Simulation summary

crystal	case	method	remark	defect passivation energy with a reservoir of F2 molecules and a mid-gap Fermi level in Al0.25Ga0.75N (negative for an exothermic reaction) [eV]	passivation reaction energy (negative if exothermic) from 2 HF, releasing H2 (Fermi level at mid-gap of Al0.25Ga0.75N) [eV]
missing oxygen atom with 2 added fluorine atoms near the interface of SiO2 with the polar faces of Al0.25Ga0.75N	a-SiO2, 1.0 Å from interface 1 on metal-polar Al0.25Ga0.75N(0001)	HSE06	one site in one model; includes a wider rearrangement of the stack; not checked against measurements	-9.06	-3.25